Simulation summary

BaLa2MnSe5 (I4/mcm) was studied in r²SCAN, where its formation energy per atom equals -2.1 eV atom⁻¹.
Within r²SCAN, Ag<sub>3</sub>Sn<sub>4</sub> (R-3m) is found to have a formation energy per atom of 0.1 eV atom⁻¹.